Calculated properties

Crystal & Method & Remark & hop frequency per pathway in the easiest direction at 400 °C [s⁻¹] \\
\hline
a single Co adatom on two layers of pseudomorphic Co on Cu(111) & transition-state theory on PBEsol & not checked against measurements; the added element's arrangement is assumed; only a scale, as the barrier is under 3 kT & 1.8e+11 \\